Simulation summary

* pristine C54 TiSi2(001), surface Si atom (bonded to 4 Ti, and to Ge of the adsorbate; 0.1 Å above the adsorbate-free surface's top heavy atom) beside reacted GeH4 (split into GeH3 (on Si and Ti) and H (on Si and Ti)), at a coverage of 0.64/nm²: PBEsol ΔSCF on r²SCAN+rVV10 geometries (remark: its lab check passed, but had no case like this; the thin slab distorts; the surface is metastable, as it has a lower form; other products may be lower) silicon 2p3/2 electron binding energy below the Fermi level after calibration against a single experimental peak 99.50 eV, ΔEB(Si 2p3/2) relative to the substrate line 0.34 eV
* dried amorphous SiO2, with strained, exposed Si and 1.4 free OH per nm², surface Si atom (bonded to 3 O, and to C of the adsorbate; 1.4 Å below the adsorbate-free surface's top heavy atom) beside reacted InMe3 (split into C2H6In (on O) and CH3 (on Si)), coverage 0.69 per nm²: HSE06 ΔSCF on r²SCAN+rVV10 geometries (remark: its lab check passed, but had no case like this; one small patch, and a learned potential made the glass; the surface is metastable, as it has a lower form; other products may be lower) Si 2p3/2 binding energy (referenced to the vacuum level of the adsorbate-free surface, calibrated to one measured line) 108.50 eV, ΔEB(Si 2p3/2) relative to the substrate line -0.35 eV
* hydroxylated monoclinic HfO2 (-111) facet with 2.3 terminal OH and 2.3 μ-OH groups per nm², Si atom (in Cl5Si2; bonded to 2 Cl and Si, and to 2 O of the surface) of the adsorbed product of the step O-H* + Si2Cl6 → O-Si(SiCl3)Cl2* + HCl (SiCl3 = trichlorosilyl), at a coverage of 0.76/nm²: PBEsol ΔSCF on r²SCAN+rVV10 geometries (remark: its lab check passed, but had no case like this; the product may have lower forms) Si 2p3/2 binding energy (referenced to the vacuum level of the adsorbate-free surface, calibrated to one measured line) 106.69 eV
* bare RuAl(110), Si atom (bonded to 2 H and 2 I) of intact adsorbed SiH2I2, coverage 1.00 per nm²: PBEsol ΔSCF on r²SCAN+rVV10 geometries (remark: its lab check passed, but had no case like this; at best metastable, as a reacted form is lower) silicon 2p3/2 electron binding energy below the Fermi level after calibration against a single experimental peak 101.08 eV
* pristine MgO(100), Si atom (in C3H9Si; bonded to 3 C, and to O of the surface) of reacted SiMe3Cl (split into C3H9Si (on O) and Cl (on Mg)), at a coverage of 0.71/nm²: r²SCAN ΔSCF on r²SCAN+rVV10 geometries (remark: its lab check passed, but had no case like this; other products may be lower) Si 2p3/2 binding energy (referenced to the vacuum level of the adsorbate-free surface, calibrated to one measured line) 105.55 eV
* pristine NiAl(110), Si atom (bonded to 2 H, and to 2 Ni of the surface) of intact adsorbed SiH2I2, at a coverage of 1.08/nm²: PBEsol ΔSCF on r²SCAN+rVV10 geometries (remark: its lab check passed, but had no case like this; partly dissociated, with a bond stretched by over 18%) silicon 2p3/2 electron binding energy below the Fermi level after calibration against a single experimental peak 100.23 eV
* clean Cu(111) surface, Si atom (bonded to 3 H and N, and to 2 Cu of the surface) of intact adsorbed SiH3(NiPr2), at a coverage of 1.14/nm²: RPBE ΔSCF on r²SCAN+rVV10 geometries (remark: its lab check passed, but had no case like this; at best metastable, as a reacted form is lower) silicon 2p3/2 electron binding energy below the Fermi level after calibration against a single experimental peak 100.47 eV
* clean Mo(110) surface, Si atom (bonded to C and 3 Cl) of intact adsorbed Si(nPr)Cl3, at a coverage of 0.89/nm²: RPBE ΔSCF on r²SCAN+rVV10 geometries (remark: its lab check passed, but had no case like this; at best metastable, as a reacted form is lower) silicon 2p3/2 electron binding energy below the Fermi level after calibration against a single experimental peak 102.68 eV
* Ge(100)-(2×1), with one H on each dimer atom, Si atom (in C3H9Si; bonded to 3 C, and to Ge of the surface) of the adsorbed product of the step Ge-H* + SiMe3(NMe2) → Ge-SiMe3* + HNMe2, coverage 0.78 per nm²: r²SCAN ΔSCF on r²SCAN+rVV10 geometries (remark: its lab check passed, but had no case like this; the product may have lower forms) Si 2p3/2 binding energy (referenced to the vacuum level of the adsorbate-free surface, calibrated to one measured line) 104.51 eV
* bare Rh(111), Si atom (in Cl3Si; bonded to 3 Cl, and to Rh of the surface) of reacted SiCl4 (split into Cl3Si (on Rh) and Cl (on Rh)), coverage 1.01 per nm²: PBEsol ΔSCF on r²SCAN+rVV10 geometries (remark: its lab check passed, but had no case like this; other products may be lower) silicon 2p3/2 electron binding energy below the Fermi level after calibration against a single experimental peak 101.38 eV
* amorphous InGaZnO4 with 6.9 OH per nm², Si atom (bonded to 2 N and 2 C) of intact adsorbed SiMe2(NMe2)2, coverage 0.86 per nm²: PBEsol ΔSCF on r²SCAN+rVV10 geometries (remark: its lab check passed, but had no case like this; one small patch, and a learned potential made the glass; the surface is metastable, as it has a lower form; a bond of the surface opens) Si 2p3/2 binding energy (referenced to the vacuum level of the adsorbate-free surface, calibrated to one measured line) 106.00 eV
* clean β-Si3N4(10-10) slab, surface Si atom (bonded to 3 N, and to C of the adsorbate; 0.5 Å above the adsorbate-free surface's top heavy atom) beside reacted AlMe2Cl (split into CH3Al (on N), CH3 (on Si) and Cl (on Si)), at a coverage of 0.76/nm²: PBEsol ΔSCF on r²SCAN+rVV10 geometries (remark: its lab check passed, but had no case like this; other products may be lower) Si 2p3/2 binding energy (referenced to the vacuum level of the adsorbate-free surface, calibrated to one measured line) 107.43 eV, ΔEB(Si 2p3/2) relative to the substrate line 0.15 eV
* clean CoSi2(111) surface with Si–Co–Si trilayer termination, surface Si atom (bonded to 3 Co and 2 Si, and to C of the adsorbate; 0.1 Å below the adsorbate-free surface's top heavy atom; one of 2 alike) beside intact adsorbed C2H4, at a coverage of 0.91/nm²: r²SCAN ΔSCF on r²SCAN+rVV10 geometries (remark: its lab check passed, but had no case like this) silicon 2p3/2 electron binding energy below the Fermi level after calibration against a single experimental peak 99.10 eV, ΔEB(Si 2p3/2) relative to the substrate line -0.29 eV, initial-state contribution to the Si 2p3/2 core-level shift relative to the substrate peak -0.29 eV, core-hole screening contribution to the Si 2p3/2 BE shift relative to the substrate signal 0.00 eV
* bare NiSi (010) substrate (Pnma axes, b < a, c), surface Si atom (bonded to 4 Ni and Si, and to O of the adsorbate; 0.1 Å above the adsorbate-free surface's top heavy atom; one of 2 alike) beside reacted EtCOOH (split into C3H5O (on Ni and Si) and OH (on Si)), at a coverage of 0.89/nm²: PBEsol ΔSCF on r²SCAN+rVV10 geometries (remark: its lab check passed, but had no case like this; the thin slab distorts; the surface is metastable, as it has a lower form; other products may be lower) silicon 2p3/2 electron binding energy below the Fermi level after calibration against a single experimental peak 99.88 eV, ΔEB(Si 2p3/2) relative to the substrate line 0.11 eV
* dimerized Si(100) (2×1) with a monolayer of F, one on each dimer atom, surface Si atom (bonded to 2 F and 2 Si; 1.5 Å below the adsorbate-free surface's top heavy atom) beside intact adsorbed MoO2Cl2, at a coverage of 0.85/nm²: r²SCAN ΔSCF on r²SCAN+rVV10 geometries (remark: its lab check passed, but had no case like this; a bond of the surface opens) Si 2p3/2 binding energy (referenced to the vacuum level of the adsorbate-free surface, calibrated to one measured line) 107.76 eV, ΔEB(Si 2p3/2) relative to the substrate line 2.22 eV, initial-state contribution to the Si 2p3/2 core-level shift relative to the substrate peak 1.29 eV, core-hole screening contribution to the Si 2p3/2 BE shift relative to the substrate signal 0.93 eV
* H-terminated Si0.5Ge0.5(100)-(2×1) (one H per dimer atom), surface Si atom (bonded to Si and 2 Ge, and to C of the adsorbate; level with the adsorbate-free surface's top heavy atom) beside reacted C2H4 (turned into C2H5 (with H from the slab, on Si)), at a coverage of 0.82/nm²: PBEsol ΔSCF on r²SCAN+rVV10 geometries (remark: one random arrangement of the alloy; other products may be lower) Si 2p3/2 binding energy (referenced to the vacuum level of the adsorbate-free surface, calibrated to one measured line) 104.22 eV, ΔEB(Si 2p3/2) relative to the substrate line 0.14 eV
* Ru(0001)-(2×2) with 0.25 ML of O in hcp sites, Si atom (bonded to 3 H, and to 3 Ru of the surface) of intact adsorbed SiH3, at a coverage of 0.99/nm²: PBEsol ΔSCF on r²SCAN+rVV10 geometries (remark: its lab check passed, but had no case like this; at best metastable, as a reacted form is lower) silicon 2p3/2 electron binding energy below the Fermi level after calibration against a single experimental peak 99.47 eV
* gaseous chlorotrimethylsilane (SiMe3Cl), Si atom (bonded to 3 C and Cl), molecule in isolation: PBEsol ΔSCF on r²SCAN+rVV10 geometries binding energy Eb of the silicon 2p3/2 level with respect to the vacuum level on a scale anchored to one measured peak 106.90 eV, Si 2p3/2 XPS peak shift in binding energy, referenced to Si with 4 bonded H neighbours in SiH4 vapour -0.20 eV
* AlN(10-10) with one NH2 adsorbed at each top-layer Al site and one H at each top-layer N site, Si atom (in ClH2Si; bonded to 2 H and Cl, and to 2 N of the surface) of the adsorbed product of the step N-H* + SiH2Cl2 → N-SiH2Cl* + HCl, at a coverage of 1.08/nm²: r²SCAN ΔSCF on r²SCAN+rVV10 geometries (remark: its lab check passed, but had no case like this; the product may have lower forms) Si 2p3/2 binding energy (referenced to the vacuum level of the adsorbate-free surface, calibrated to one measured line) 105.13 eV
* amorphous Al2O3 surface with OH at an areal density of 7.2 nm⁻², Si atom (bonded to O and 3 C) of intact adsorbed SiMe3(OMe), at a coverage of 0.90/nm²: HSE06 ΔSCF on r²SCAN+rVV10 geometries (remark: its lab check passed, but had no case like this; one small patch, and a learned potential made the glass; the surface is metastable, as it has a lower form) Si 2p3/2 binding energy (referenced to the vacuum level of the adsorbate-free surface, calibrated to one measured line) 106.85 eV
* hydroxylated wurtzite ZnO(0001) (5.6 bridging OH/nm²), Si atom (in Cl3Si; bonded to 3 Cl, and to O of the surface) of reacted SiCl4 (split into Cl3Si (on O) and Cl (on Zn)), at a coverage of 0.92/nm²: HSE06 ΔSCF on r²SCAN+rVV10 geometries (remark: its lab check passed, but had no case like this; the slab has an unscreened polarization field; the slab's own field lowers the top's lines by roughly 0.2 eV against the substrate's; other products may be lower) Si 2p3/2 binding energy (referenced to the vacuum level of the adsorbate-free surface, calibrated to one measured line) 106.56 eV
* clean Ir(111) surface, Si atom (in Cl3Si; bonded to 3 Cl, and to Ir of the surface) of reacted Si2Cl6 (split into Cl2Si (on Ir), Cl3Si (on Ir) and Cl (on Ir)), at a coverage of 0.98/nm²: r²SCAN ΔSCF on r²SCAN+rVV10 geometries (remark: its lab check passed, but had no case like this; other products may be lower) silicon 2p3/2 electron binding energy below the Fermi level after calibration against a single experimental peak 101.37 eV
* pristine TiN(100), Si atom (in H9NSi3; bonded to 4 H and N, and to N of the surface) of reacted trisilylamine (rearranged), at a coverage of 0.86/nm²: RPBE ΔSCF on r²SCAN+rVV10 geometries (remark: its lab check passed, but had no case like this; other products may be lower) silicon 2p3/2 electron binding energy below the Fermi level after calibration against a single experimental peak 101.37 eV
* gaseous (dimethylamino)trimethylsilane (SiMe3(NMe2)), Si atom (bonded to N and 3 C), molecule in isolation: r²SCAN ΔSCF on r²SCAN+rVV10 geometries binding energy Eb of the silicon 2p3/2 level with respect to the vacuum level on a scale anchored to one measured peak 105.85 eV, Si 2p3/2 XPS peak shift in binding energy, referenced to Si with 4 bonded H neighbours in SiH4 vapour -1.25 eV, Si 2p3/2 BE shift, initial-state part (reference: Si bonded to 4 H in gas-phase SiH4) -0.62 eV, final-state relaxation contribution to the Si 2p3/2 chemical shift from silicon bonded to 4 hydrogen atoms in the free SiH4 molecule -0.63 eV